We ran HSE06 on potassium lanthanum double tungstate (I-4) and found that its theoretical electronic band gap is 5.69 eV. When Mg3Sc2Si3O12 (Pnma) is calculated with r2SCAN, the magnetic moment is 0.00 μB per atom.